formula	space group	method	remark	result
tetragonal SrYIn	P4/nmm	r2SCAN meta-GGA	metallic, and in good metals electrons carry most of the heat	K/G 2.10; longitudinal wave speed cL 3.41 km/s; transverse elastic wave velocity vt 1.84 km/s; Debye velocity 2.06 km/s; T_Debye 185 K; minimum lattice thermal conductivity κ_min 0.36 W m⁻¹ K⁻¹
rhombohedral YMg3Co8	R3m	r2SCAN meta-GGA	-	DOS at EF 0.78 per eV per atom
tetragonal La2Rh3IrP4	P-4m2	r2SCAN meta-GGA	-	L* 73; CIELAB a* 4; b* coordinate in CIELAB colour space 5; metric chroma C*ab 6
tetragonal Rb5AuO2S	P4/mmm	HSE06 hybrid DFT	-	calculated min. direct gap 2.56 eV; calculated Eg^SOC 2.35 eV; calculated minimum direct band gap with spin-orbit coupling 2.51 eV
monoclinic LiBa4Pu3O12	C2/m	r2SCAN meta-GGA	-	net magnetic moment μ 0.1 μB per atom
monoclinic La3Ga2Si4	C2/m	r2SCAN meta-GGA	-	average Bader charge of La 1.39 e; average Bader charge of Ga -0.51 e; average Bader charge of Si -0.79 e
monoclinic K2Pd2NpS4	C2/m	r2SCAN meta-GGA	-	avg. Bader vol. (K) 21.3 Å³; avg. Bader vol. (Pd) 18.4 Å³; avg. Bader vol. (Np) 19.0 Å³; avg. Bader vol. (S) 28.2 Å³
Sc2Ti3Sn4	P21/c	r2SCAN meta-GGA	-	avg. Bader vol. (Sc) 12.9 Å³; avg. Bader vol. (Ti) 12.9 Å³; avg. Bader vol. (Sn) 31.4 Å³